AgCr(SO4)2 [C2/m]
functional: r²SCAN+U
remark: without LO-TO splitting
ω_max(Γ): 1276 cm^-1

TmPS [Pnma]
functional: DFT (r2SCAN)
mean phonon frequency ⟨ω⟩ for Tm atoms: 110 cm^-1
mean phonon frequency ⟨ω⟩ for P atoms: 270 cm^-1
mean phonon frequency ⟨ω⟩ for S atoms: 264 cm^-1